Computed values

Ca1 Cl2 H4 O2 (C2/m, No. 12) / DFT-HSE06 / onset of strong absorption (10 per μm): 7.577 eV / reflectance at 589 nm: 4.643 % / refractive index at 589 nm: 1.549 / extinction coefficient at 589 nm: 0.000 / refractive index at 193 nm: 1.766 / extinction coefficient at 193 nm: 0.000
Al3 Cu1 Ni2 (110) surface (P4/mmm, No. 123), 6.1 Å thick layer / DFT-r2SCAN / mean distance to the nearest neighbour: 2.454 Å / distance between the film's outermost nuclei: 4.237 Å / shortest distance between two atoms: 2.381 Å
Cs1 K1 S1 (P4/nmm, No. 129) / HSEsol / mean electron effective mass: 0.31 m_e
C1 Ge1 Si2 (100) surface (Fmm2, No. 42), 3.5 Å thick layer / DFT-HSE06 / electron affinity: 4.30 eV
ScIr2In (P4/mmm), neutral Sc vacancy, 32-atom cell / DFT-r2SCAN / density of states within about 0.4 eV of the Fermi level: 0.381 states/eV per atom
MgZn5S5Se (R3m) / mBJ / calculated widest gap near the Fermi level: 3.060 eV / calculated gap between filled and empty levels: 3.060 eV
Be1 Cu2 Ge1 S4 (C2, No. 5) / mTASK / calculated band gap: 1.66 eV
Mn4GaGe3 (R3), neutral Mn vacancy (next to 2 Ga, 5 Ge and 6 Mn), 32-atom cell / DFT (LDA) / density of states within about 0.4 eV of the Fermi level: 0.718 states/eV per atom / spin polarisation near the Fermi level: -13.01 %
HfGe (Fm-3m), (001) surface, 10.7 Å film / DFT-PBEsol / surface energy: 1.04 J/m2
Co1 Fe1 O6 Pt2 (Cmmm, No. 65) / DFT-r2SCAN / volume: 10.7 Å³/atom
Ba2 O6 Re1 Zn1 (Fm-3m, No. 225), La at the Ba position, 1 in every 8 substituted / SevenNet-0 (machine-learned potential) / substitution energy: -0.95 eV
Ru5Ni6Co (Immm) / vdW-DF2 / net magnetic moment: 0.12 μB/atom
Cd2 K1 Na1 Sb2 (P-3m1, No. 164), Cs at the K position, 1 in every 4 substituted / DFT-PBEsol / substitution energy: -0.10 eV
InSb-IV (Cmcm, No. 63), Ru at the In position (site 1 of 2), 1 in every 12 substituted / DFT-PBEsol (remark: doubtful) / substitution energy: 1.27 eV
Hf1 Pd2 Si8 W1 Zr4 (Cm, No. 8) / DFT-r2SCAN (remark: doubtful: the cells may differ in a second way, such as a distortion that only some of them made, so their differences needn't come from the stated change) / density of states within about 0.4 eV of the Fermi level: 0.433 states/eV per atom / energy of mixing from Zr2HfPdSi4 and Zr2WPdSi4 in the Pm structure: 30.77 meV/atom
P1 Ru1 Zr1 (P31m, No. 157), Sb at the P position (next to 3 Ru and 6 Zr), 1 in every 9 substituted / DFT-PBEsol (remark: doubtful: the average over energy may be far from the value at the Fermi level itself, and can even change the other way) / density of states within about 0.4 eV of the Fermi level: 0.511 states/eV per atom